Calculated properties

We ran r²SCAN on vacancy-mediated Na diffusion in MoP (P-6m2, No. 187) (replacing molybdenum, with a molybdenum-site vacancy as its partner) (remark: a structure wasn't relaxed in its final electronic state) and found that its Bader charge on Na at the saddle point is 0.79 e, its Na magnetic moment at the saddle point is 0 μB, its transition-state relaxation volume is 11.2 Å^3, its nearest sodium-phosphorus distance at the transition state is 2.53 Å and its nearest sodium-molybdenum distance at the transition state is 3.14 Å.
We ran r²SCAN on a single interstitial Na atom in a-W36Si14N50 (initially placed in the largest voids and relaxed, averaged over sites) (remark: a learned potential made the glass) and found that its atoms-in-molecules (AIM) charge on Na at the saddle of the easiest diffusion jump is 0.83 e, its atomic volume of Na from Bader analysis, saddle point of the easiest hop is 7.4 Å^3, its Na magnetic moment at the saddle point of the easiest hop is 0 μB and its first-neighbor distance of Na at the saddle of the hop with the lowest activation energy is 2.13 Å.